Calculated properties

stillwellite-type calcium borophosphate by mTASK => hole effective mass (harmonic mean over directions) 1.298 m_e
Ni2Co4Fe (No. 160) by MEAM (force field) (remark: doubtful: the cell isn't fully relaxed) => C44 88.40 GPa, Poisson's ratio (Hill) 0.318, longitudinal wave speed c_L in a polycrystal 6.258 km/s, transverse elastic wave velocity in the polycrystal 3.233 km/s, Debye temperature from elastic constants 482.3 K